Calculations on Ge_Ga (site 1 of 2) in Mn5ZnGa4 (P4/mmm, #123) (5% Ge-doped) with DFT (PBEsol) yield an average DOS within approximately ±0.4 eV of the Fermi level of 0.567 states/eV per atom, a spin polarisation near the Fermi level of -30.48 %, a cell spin magnetic moment of 60.97 μ_B and a largest atomic spin magnetic moment of 2.578 μ_B.